According to r2SCAN+rVV10 with HSE06 band edges, P-3m1 BaMg2As2(10-11) on a P4_2/mnm TiO2(100) substrate has a ΔE_v (BaMg2As2 relative to TiO2) of 2.72 eV and a ΔE_c (BaMg2As2 relative to TiO2) of 0.921 eV.
At the r2SCAN+rVV10 with HSE06 band edges level, Pmn2_1 Cu2HgSiSe4(110) on a P6_3/mmc Zr2N2S(0001) substrate shows a ΔE_v (Cu2HgSiSe4 relative to Zr2N2S) of 0.495 eV and a ΔE_c (Cu2HgSiSe4 relative to Zr2N2S) of 0.104 eV.
At the r2SCAN+rVV10 with HSE06 band edges level, Pnnm FeP2(101) on an I-4 Cu2ZnSnSe4(100) substrate shows a ΔE_v (FeP2 relative to Cu2ZnSnSe4) of -0.171 eV and a ΔE_c (FeP2 relative to Cu2ZnSnSe4) of 0.680 eV.
According to r2SCAN+rVV10 with HSE06 band edges, Fd-3m Y2Ti2O7(100) on a P4/nmm NaMgAs(001) substrate has a ΔE_v (Y2Ti2O7 relative to NaMgAs) of -3.08 eV and a ΔE_c (Y2Ti2O7 relative to NaMgAs) of -0.336 eV.
At the r2SCAN+rVV10 with HSE06 band edges level, Pm-3m BaZrO3(100) on a Fd-3m Ge(100) substrate shows a ΔE_v (BaZrO3 relative to Ge) of -3.84 eV and a ΔE_c (BaZrO3 relative to Ge) of 0.171 eV.
At the r2SCAN+rVV10 with HSE06 band edges level, Pmc2_1 AlGaN2(110) [wurtzite (10-10)] on a Pc Ag2ZnSiS4(010) substrate shows a ΔE_v (AlGaN2 relative to Ag2ZnSiS4) of -0.666 eV and a ΔE_c (AlGaN2 relative to Ag2ZnSiS4) of 0.742 eV.
According to r2SCAN+rVV10 with HSE06 band edges, Fm-3m BaO(100) on Pnma BaCl2(001) has a ΔE_v (BaO relative to BaCl2) of 1.98 eV and a ΔE_c (BaO relative to BaCl2) of -1.05 eV.
According to r2SCAN+rVV10 with HSE06 band edges, I4_1/a BaWO4(101) on a Pna2_1 MgSiN2(010) substrate has a ΔE_v (BaWO4 relative to MgSiN2) of -2.78 eV and a ΔE_c (BaWO4 relative to MgSiN2) of -2.16 eV.
At the r2SCAN+rVV10 with HSE06 band edges level, I-42d AgAlSe2(110) on a R-3m RbTbSe2(10-11) substrate (remark: 4f levels left out) shows a ΔE_v (AgAlSe2 relative to RbTbSe2) of 0.107 eV and a ΔE_c (AgAlSe2 relative to RbTbSe2) of -0.119 eV.
According to r2SCAN+rVV10 with HSE06 band edges, I-42m Cu2CdSiTe4(110) on a Pn-3m Cu2O(110) substrate has a ΔE_v (Cu2CdSiTe4 relative to Cu2O) of 0.405 eV and a ΔE_c (Cu2CdSiTe4 relative to Cu2O) of -0.408 eV.
According to r2SCAN+rVV10 with HSE06 band edges, P63/mmc Sc2O2S(0001) on Fm-3m RbH(100) has a ΔE_v (Sc2O2S relative to RbH) of -0.307 eV and a ΔE_c (Sc2O2S relative to RbH) of -0.966 eV.
According to r2SCAN+rVV10 with HSE06 band edges, F-43m ZnSe(110) on an I-4 BAsO4(100) substrate has a ΔE_v (ZnSe relative to BAsO4) of 5.34 eV and a ΔE_c (ZnSe relative to BAsO4) of 0.939 eV.
At the r2SCAN+rVV10 with HSE06 band edges level, F-43m BeS(110) on a Fm-3m K2Te(110) substrate shows a ΔE_v (BeS relative to K2Te) of -0.983 eV and a ΔE_c (BeS relative to K2Te) of 0.314 eV.
According to r2SCAN+rVV10 with HSE06 band edges, P6_3/mmc K3P(10-10) on a Pmc2_1 ScAlN2(100) [wurtzite (11-20)] substrate has a ΔE_v (K3P relative to ScAlN2) of 2.03 eV and a ΔE_c (K3P relative to ScAlN2) of -1.31 eV.
At the r2SCAN+rVV10 with HSE06 band edges level, F-43m AlP(110) on R-3m RbSmO2(10-14) (remark: 4f levels left out) shows a ΔE_v (AlP relative to RbSmO2) of 1.84 eV and a ΔE_c (AlP relative to RbSmO2) of -0.782 eV.
At the r2SCAN+rVV10 with HSE06 band edges level, F-43m BAs(111)B on F-43m BeS(111)A, fit 4 shows a ΔE_v (BAs relative to BeS) of 2.02 eV and a ΔE_c (BAs relative to BeS) of -0.308 eV.
According to r2SCAN+rVV10 with HSE06 band edges, Pnma Sb2Se3(100) on a Fd-3m Ge(100) substrate, lattice match 2 has a ΔE_v (Sb2Se3 relative to Ge) of -1.11 eV and a ΔE_c (Sb2Se3 relative to Ge) of -0.437 eV.
At the r2SCAN+rVV10 with HSE06 band edges level, Ia-3d Y3Al5O12(110) on a Fm-3m CdO(100) substrate shows a ΔE_v (Y3Al5O12 relative to CdO) of -1.06 eV and a ΔE_c (Y3Al5O12 relative to CdO) of 4.31 eV.
According to r2SCAN+rVV10 with HSE06 band edges, Fm-3m CdF2(110) on an I4_1/a BaWO4(001) substrate has a ΔE_v (CdF2 relative to BaWO4) of -1.85 eV and a ΔE_c (CdF2 relative to BaWO4) of -2.84 eV.
According to r2SCAN+rVV10 with HSE06 band edges, P4_2/mnm MgF2(101) on a P2_1/c Pb2O3(10-2) substrate has a ΔE_v (MgF2 relative to Pb2O3) of -3.36 eV and a ΔE_c (MgF2 relative to Pb2O3) of 4.28 eV.
According to r2SCAN+rVV10 with HSE06 band edges, P63/mmc LiO(10-12) on P42/mnm SnO2(100) has a ΔE_v (LiO relative to SnO2) of 0.691 eV and a ΔE_c (LiO relative to SnO2) of 2.20 eV.
At the r2SCAN+rVV10 with HSE06 band edges level, R-3m B6O(01-12) on R-3 MgTiO3(01-12) shows a ΔE_v (B6O relative to MgTiO3) of 2.95 eV and a ΔE_c (B6O relative to MgTiO3) of 0.485 eV.
According to r2SCAN+rVV10 with HSE06 band edges, Fm-3m LiCl(100) on a R-3m LiRhO2(0001) substrate has a ΔE_v (LiCl relative to LiRhO2) of -2.25 eV and a ΔE_c (LiCl relative to LiRhO2) of 2.26 eV.
According to r2SCAN+rVV10 with HSE06 band edges, Pm-3m CsPbCl3(100) on a Cmc2_1 BaMgF4(010) substrate, lattice match 2 has a ΔE_v (CsPbCl3 relative to BaMgF4) of 4.78 eV and a ΔE_c (CsPbCl3 relative to BaMgF4) of -3.13 eV.